Computed values

| Formula | Symmetry | Functional | Formation energy per atom [eV per atom] |
|---|---|---|---|
| Nd2Re3B6 | C2/c | r2SCAN | -0.5 |